First-principles data

At the HSE12 level, a (100)-oriented surface of orthorhombic Pd$_3$Au$_3$Cu$_2$ in Immm, #71 (slab thickness = 3.9 Å) (remark: doubtful: it includes the strain energy of another functional's geometry) shows a γ$_{surf}$ of 1.37 J/m².
According to MACE-MPA-0 (machine-learned potential), the (100) tetragonal Er1 Fe2 Si2 surface in I4/mmm (7.8 Å slab) has a γ$_{surf}$ of 2.06 J/m².
At the LDA+U level, a (100)-oriented surface of orthorhombic VBiO$_3$ in Pnma, #62 (slab thickness = 5.6 Å) (remark: doubtful: it includes the strain energy of another functional's geometry) shows a γ$_{surf}$ of 1.64 J/m².
At the PBEsol level, a (001)-oriented surface of tetragonal VNbO$_4$ in I4$_1$/a, #88 (slab thickness = 5.1 Å) (remark: doubtful: the cells may differ in a second way, such as a distortion that only some of them made, so their differences needn't come from the stated change) shows a γ$_{surf}$ of 0.62 J/m².
At the HSEsol+SOC level, a (110)-oriented surface of cubic elpasolite Cs$_2$KInCl$_6$ (slab thickness = 11.5 Å) (remark: doubtful: it includes the strain energy of another functional's geometry) shows a γ$_{surf}$ of 0.17 J/m².
According to r²SCAN, the (100) surface of V8Mo4Cr in C2/m (8.5 Å film) has a γ$_{surf}$ of 3.19 J/m².
According to HSE06, a (101)-oriented surface of tetragonal ZrCo$_2$Ni$_4$ in I4/mmm, #139 (slab thickness = 3.7 Å) (remark: doubtful: it includes the strain energy of another functional's geometry) has a γ$_{surf}$ of 1.88 J/m².
According to HSE12s, a (110)-oriented surface of monoclinic ScCr$_2$Te$_4$ in C2/m, #12 (slab thickness = 11.3 Å) (remark: doubtful: it includes the strain energy of another functional's geometry) has a γ$_{surf}$ of 0.48 J/m².
At the r2SCAN+rVV10 level, a (100)-oriented surface of tetragonal ZrNi$_2$Si$_2$ in P4/nmm, #129 (slab thickness = 7.6 Å) (remark: doubtful: it includes the strain energy of another functional's geometry) shows a γ$_{surf}$ of 2.30 J/m².
According to SevenNet-0 (machine-learned potential), a (11$\bar{2}$0)-oriented surface of trigonal MnFePdNi in P3m1, #156 (slab thickness = 6.4 Å) has a γ$_{surf}$ of 1.51 J/m².
According to r2SCAN+rVV10, a (010)-oriented surface of monoclinic W$_4$Ni$_3$ in Cm, #8 (slab thickness = 5.3 Å) (remark: doubtful: it includes the strain energy of another functional's geometry) has a γ$_{surf}$ of 2.99 J/m².
According to HSE06, a (10$\bar{1}$0)-oriented surface of rhombohedral La$_4$In$_3$ in R$\bar{3}$, #148 (slab thickness = 8.4 Å) (remark: doubtful: it includes the strain energy of another functional's geometry) has a γ$_{surf}$ of 0.79 J/m².